Computed values

With DFT (r2SCAN), we obtain for Fe₂WO₆ (space group P4₂/mnm, No. 136) a magnetic moment of 0.0 Bohr magnetons per atom. With DFT (r2SCAN), we obtain for SrV3S6 (space group C2/m) a magnetic moment of 0.5 Bohr magnetons per atom. With DFT-PBE, we obtain for Cs₂Te (space group P4/nmm, No. 129) a magnetic moment of 0.0 Bohr magnetons per atom. Calculations on UV4P2 (space group P42/mnm) with DFT (r2SCAN) yield a magnetic moment of 0.0 Bohr magnetons per atom. With DFT (r2SCAN), we obtain for K₃NaO₂ (space group P4₂/mcm, No. 132) a magnetic moment of 0.0 Bohr magnetons per atom. With r²SCAN+U, we obtain for Na2NiIO6 (space group P21/c) a magnetic moment of 0.3 Bohr magnetons per atom. With DFT (r2SCAN), we obtain for MnNiRuSb (space group F-43m, No. 216) a magnetic moment of 1.3 Bohr magnetons per atom. Calculations on Lu₂HgF₈ (space group C2/m, No. 12) with hybrid DFT (HSE06) yield a magnetic moment of 0.0 Bohr magnetons per atom. Calculations on AgTiF₆ (space group C2, No. 5) with DFT (r2SCAN) (remark: the magnetic order is undecided) yield a magnetic moment of 0.1 Bohr magnetons per atom. With DFT-PBE, we obtain for CaBe₂GeSi (space group P4/nmm, No. 129) a magnetic moment of 0.0 Bohr magnetons per atom. With DFT (r2SCAN), we obtain for Mg3Co4Ge4 (space group I4/mmm) a magnetic moment of 0.0 Bohr magnetons per atom. With DFT (r2SCAN), we obtain for EuCo₂Ge₂ (space group I4/mmm, No. 139) a magnetic moment of 1.4 Bohr magnetons per atom. With DFT-PBE, we obtain for LiLaBi2 (space group P4/nmm) a magnetic moment of 0.0 Bohr magnetons per atom. With DFT-PBE, we obtain for SrSnTe2 (space group P212121) a magnetic moment of 0.0 Bohr magnetons per atom. With DFT (r2SCAN), we obtain for Gd₃Yb₃Tl₂N (space group R3m, No. 160) a magnetic moment of 0.0 Bohr magnetons per atom. Calculations on V4Co11Si5 (space group I4/m) with DFT (r2SCAN) yield a magnetic moment of 0.8 Bohr magnetons per atom. Calculations on Ba₃PdBr₄ (space group I4/mcm, No. 140) with r²SCAN+rVV10 yield a magnetic moment of 0.0 Bohr magnetons per atom. Calculations on EuAuGe (space group Imm2) with DFT (r2SCAN) yield a magnetic moment of 2.4 Bohr magnetons per atom. With r²SCAN+U, we obtain for WCl3 (space group Pm-3m) a magnetic moment of 0.0 Bohr magnetons per atom. Calculations on K₂MnF₅ (space group P-1, No. 2) with DFT-PBEsol (remark: the magnetic order is undecided) yield a magnetic moment of 0.5 Bohr magnetons per atom. With r²SCAN+rVV10, we obtain for Rb₂PtH₆ (space group Fm-3m, No. 225) a magnetic moment of 0.0 Bohr magnetons per atom. With DFT-PBE, we obtain for TiS₂ (space group P2₁/m, No. 11) a magnetic moment of 0.0 Bohr magnetons per atom. With DFT (r2SCAN), we obtain for cubic CsCaBr₃ a magnetic moment of 0.0 Bohr magnetons per atom. Calculations on KAlC (space group P6₃/mmc, No. 194) with DFT (r2SCAN) yield a magnetic moment of 0.0 Bohr magnetons per atom.